{"formula": "gas-phase reaction CoCp(CO)(NCMe) → CoCp(CO) + MeCN", "case": "NCMe: acetonitrile", "xc": "PBE0-D3(BJ)", "remark": "a ground state's spin is unsure", "Co-N distance to the leaving ligand in the reactant [Å]": 1.818, "total Wiberg-Mayer bond order to the leaving ligand": 0.50, "relaxed force constant of the bond that breaks [N/m]": 227, "Bader charge on the leaving ligand in the reactant [e]": -0.05, "electronic dissociation energy to unrelaxed fragments [kJ/mol]": 73}
{"formula": "gas-phase reaction CoCl2(py) → CoCl2 + pyridine", "case": "py: pyridine", "xc": "PBE0-D3(BJ)", "Co-N distance to the leaving ligand in the reactant [Å]": 2.043, "total Wiberg-Mayer bond order to the leaving ligand": 0.30, "relaxed force constant of the bond that breaks [N/m]": 127, "Bader charge on the leaving ligand in the reactant [e]": 0.13, "electronic dissociation energy to unrelaxed fragments [kJ/mol]": 158}